Calculations on a recoiling O atom in InGaZnO4 (layered, Ga/Zn-ordered structure, axes b < a < c, bonded to 3 In and 1 Zn, 182-atom cell at 0 K, kicked along [0.04 1 0.49], 31° from pointing at a bonded neighbour, on a line that passes 1.1 Å from the O atom 2.6 Å ahead, one trajectory after a recoil of 20.6 eV) with RPBE on r²SCAN geometries (remark: not checked against measurements) yield a stored defect energy after relaxation of 6.00 eV.

Calculations on a primary Hf recoil in hafnium oxide (monoclinic (baddeleyite), β = 99° with a < b < c, 7-coordinated by O, N = 192, T = 0 K, recoil roughly 3° off a bond, away from that neighbour, 16° from the direction to a bonded neighbour, 68° from the c axis, 0.6 Å miss distance from the O atom 2.1 Å ahead, one trajectory, recoil energy 61.6 eV) with PBEsol on r²SCAN geometries (remark: not checked against measurements) yield a stored defect energy after relaxation of 8.81 eV.